Computed values

Task: estimate the r²SCAN result for ZrO2:Sc (Pca2₁, 12.5% cation-site substitution, 3.12% of O sites vacant for charge balance) (ε_biax = -2%, (001) film, one Zr28Sc4O62 SQS, monodomain, axes: 1 long, 3 along P (P = 0 in fluorite)) (remark: not checked against measurements; the polar phase is strongly distorted).
Answer: stiffness matrix element C44 65 GPa, stiffness matrix element C55 58 GPa and stiffness matrix element C66 97 GPa

Task: estimate the r²SCAN+rVV10 result for polar orthorhombic (Pca21) HfO2 with Ca on 3.12% of the cation sites, compensating vacancies on 1.56% of the O sites and uncompensated vacancies on 1.56% of the O sites (stress-free, one quasi-random Hf31CaO62 cell, single domain, axis 1 the long one and 3 along the polarization as counted from fluorite) (remark: not checked against measurements).
Answer: stiffness matrix element C44 92 GPa, stiffness matrix element C55 89 GPa and stiffness matrix element C66 126 GPa